The band of the antisymmetric Ge-Si stretch of Si bonded to two Cl and two Ge (one mode per cell) at the reacting site after the step SiCl2(g) → SiCl2* (at the two atoms of one dimer (bare Ge and bare Ge)) on Si(001)-(2×1) slab with the remaining surface sites passivated by hydrogen (simulation cell of 2.4 nm²) was studied in rev-vdW-DF2 (remark: the product may have lower forms), where its avg. bond length (stretching bonds) equals 2.355 Å.
The band of the N-C stretch of CH3 bonded to N (mixed with the N-C stretch of CH2 bonded to C and N; skeletal bend at Hf bonded to three N and O; the 2nd highest in wavenumber of 3 such; one mode per cell) at the reacting site after the step O-H* + Hf(NEtMe)4 → O-Hf(NEtMe)3* + HNEtMe on a-SiO₂ (4.1 OH/nm²) (simulation cell of 1.5 nm²) was studied in rev-vdW-DF2 (remark: one small patch, and a learned potential made the glass; the product may have lower forms), where its avg. bond length (stretching bonds) equals 1.460 Å.